Ba2MgSn6 (P-3m1), (11-20) surface, 13.9 Å film | v2-sregTM | work function 3.89 eV
(11-20)-oriented rhombohedral CaIrLa<sub>2</sub> surface (R-3m, #166), 8.3 Å thick layer | HSE12+SOC | work function 2.84 eV
(001)-oriented orthorhombic RuSn<sub>2</sub>Y surface (Cmcm, #63), 11.0 Å thick layer | MS0 | work function 4.05 eV
(10-10)-oriented hexagonal O<sub>3</sub>Re surface (P6/mmm, #191), 15.4 Å thick layer | PBEsol | work function 6.47 eV; vs experiment: O3Re (Pm-3m): work function 6.75 eV (film, polycrystalline)
(11-20)-oriented hexagonal CoNbRu surface (P6<sub>3</sub>/mmc, #194), 8.4 Å thick layer | PBEsol | work function 4.74 eV
(0001)-oriented hexagonal InMo<sub>3</sub>S<sub>3</sub> surface (P6<sub>3</sub>/m, #176), 6.6 Å thick layer | LDA | work function 4.79 eV
(11-20)-oriented hexagonal LaPdSi surface (P6<sub>3</sub>/mmc, #194), 4.2 Å thick layer | PBEsol | work function 3.75 eV
PtAu3 (Pmmm), (110) surface, 4.6 Å film | PBEsol | work function 5.68 eV
(001)-oriented monoclinic Sb<sub>2</sub>Ti<sub>8</sub>Zn surface (C2/m, #12), 19.1 Å thick layer | PBEsol | work function 3.77 eV
(110)-oriented tetragonal Al<sub>2</sub>CuNi<sub>3</sub> surface (P4/mmm, #123), 4.1 Å thick layer | r2SCAN+rVV10 | work function 4.78 eV
(001)-oriented monoclinic C<sub>3</sub>Sc<sub>2</sub>W<sub>2</sub> surface (C2/m, #12), 5.2 Å thick layer | LDA | work function 4.80 eV
monoclinic Mo<sub>2</sub>NbS<sub>2</sub>Se<sub>4</sub> (Cm, #8), 2D slab, layer number N = 1 | HSE12s | work function 5.77 eV